First-principles data

a collision-limit estimate on ωB97M-V//PBE0-D3(BJ) gives the gas-phase reaction Si(iPr)4 → Si(iPr)3 + iPr (remark: not checked against measurements) a log10(k∞,max/s⁻¹) at 200 °C of -17.1, a log10(k∞,max/s⁻¹) at 300 °C of -10.4 and a log10(k∞,max/s⁻¹) at 400 °C of -5.7. a collision-limit estimate on ωB97M(2)//PBE0-D3(BJ) gives the gas-phase reaction PH → P + H (remark: not checked against measurements) a log10(k∞,max/s⁻¹) at 200 °C of -17.5, a log10(k∞,max/s⁻¹) at 300 °C of -11.8 and a log10(k∞,max/s⁻¹) at 400 °C of -7.8. a collision-limit estimate on PBE0-D3(BJ) gives the gas-phase reaction Sn(NHtBu)4 → Sn(NHtBu)3 + NHtBu (remark: not checked against measurements) a log10(k∞,max/s⁻¹) at 200 °C of -7.2, a log10(k∞,max/s⁻¹) at 300 °C of -2.3 and a log10(k∞,max/s⁻¹) at 400 °C of 1.2. a collision-limit estimate on r2SCAN-D4//PBE0-D3(BJ) predicts that the gas-phase reaction AgCl(CO) → AgCl + CO (remark: not checked against measurements) has a log10(k∞,max/s⁻¹) at 200 °C of 2.4, a log10(k∞,max/s⁻¹) at 300 °C of 5.0 and a log10(k∞,max/s⁻¹) at 400 °C of 6.8. a collision-limit estimate on ωB97M-V//PBE0-D3(BJ) predicts that the gas-phase reaction AlH3(NEtMe2) → AlH2(NEtMe2) + H (remark: not checked against measurements) has a log10(k∞,max/s⁻¹) at 200 °C of -25.2, a log10(k∞,max/s⁻¹) at 300 °C of -17.8 and a log10(k∞,max/s⁻¹) at 400 °C of -12.7. a collision-limit estimate on ωB97M(2)//PBE0-D3(BJ) predicts that the gas-phase reaction BiCl2(OtBu) → BiCl2 + OtBu (remark: not checked against measurements) has a log10(k∞,max/s⁻¹) at 200 °C of -9.8, a log10(k∞,max/s⁻¹) at 300 °C of -4.7 and a log10(k∞,max/s⁻¹) at 400 °C of -1.1. a collision-limit estimate on PBE0-D3(BJ) predicts that the gas-phase reaction NbF4(NiPr2) → NbF4 + NiPr2 (remark: not checked against measurements) has a log10(k∞,max/s⁻¹) at 200 °C of -12.1, a log10(k∞,max/s⁻¹) at 300 °C of -6.5 and a log10(k∞,max/s⁻¹) at 400 °C of -2.5. a collision-limit estimate on ωB97M(2)//PBE0-D3(BJ) predicts that the gas-phase reaction MoOCl3 → MoOCl2 + Cl (remark: not checked against measurements) has a log10(k∞,max/s⁻¹) at 200 °C of -19.3, a log10(k∞,max/s⁻¹) at 300 °C of -13.0 and a log10(k∞,max/s⁻¹) at 400 °C of -8.6. a collision-limit estimate on PBE0-D3(BJ) gives the gas-phase reaction ReBr(CO)5 → Re(CO)5 + Br (remark: not checked against measurements) a log10(k∞,max/s⁻¹) at 200 °C of -15.8, a log10(k∞,max/s⁻¹) at 300 °C of -10.1 and a log10(k∞,max/s⁻¹) at 400 °C of -6.1. a collision-limit estimate on ωB97M-V//PBE0-D3(BJ) predicts that the gas-phase reaction Rh(MeCp)(C4H6) → Rh(C4H6) + MeCp (C4H6: butadiene) (remark: not checked against measurements; unsure, as CCSD(T) disagrees) has a log10(k∞,max/s⁻¹) at 200 °C of -24.5, a log10(k∞,max/s⁻¹) at 300 °C of -16.6 and a log10(k∞,max/s⁻¹) at 400 °C of -11.0. a collision-limit estimate on CCSD(T)//PBE0-D3(BJ) gives the gas-phase reaction Ta(tBu)Cl4 → TaCl4 + tBu (remark: not checked against measurements) a log10(k∞,max/s⁻¹) at 200 °C of -0.8, a log10(k∞,max/s⁻¹) at 300 °C of 2.7 and a log10(k∞,max/s⁻¹) at 400 °C of 5.2. a collision-limit estimate on CCSD(T)//PBE0-D3(BJ) predicts that the gas-phase reaction SeI2 → SeI + I (remark: not checked against measurements; spin-orbit coupling is treated only roughly) has a log10(k∞,max/s⁻¹) at 200 °C of -0.2, a log10(k∞,max/s⁻¹) at 300 °C of 2.6 and a log10(k∞,max/s⁻¹) at 400 °C of 4.5. a collision-limit estimate on r2SCAN-D4//PBE0-D3(BJ) predicts that the gas-phase reaction BMe2Et → BMeEt + Me (remark: not checked against measurements) has a log10(k∞,max/s⁻¹) at 200 °C of -25.3, a log10(k∞,max/s⁻¹) at 300 °C of -17.5 and a log10(k∞,max/s⁻¹) at 400 °C of -12.1. a collision-limit estimate on ωB97M-V//PBE0-D3(BJ) gives the gas-phase reaction Rh(MeCp)(CO)2 → Rh(CO)2 + MeCp (remark: not checked against measurements; unsure, as CCSD(T) disagrees) a log10(k∞,max/s⁻¹) at 200 °C of -19.0, a log10(k∞,max/s⁻¹) at 300 °C of -12.1 and a log10(k∞,max/s⁻¹) at 400 °C of -7.2. a collision-limit estimate on r2SCAN-D4//PBE0-D3(BJ) predicts that the gas-phase reaction Ni(CO)3(PH3) → Ni(CO)2(PH3) + CO (remark: not checked against measurements) has a log10(k∞,max/s⁻¹) at 200 °C of 2.2, a log10(k∞,max/s⁻¹) at 300 °C of 5.0 and a log10(k∞,max/s⁻¹) at 400 °C of 7.0. a collision-limit estimate on ωB97M(2)//PBE0-D3(BJ) predicts that the gas-phase reaction [BiI3]2 → 2 BiI3 (remark: not checked against measurements; at the collision or kT/h limit) has a log10(k∞,max/s⁻¹) at 200 °C of 13.0.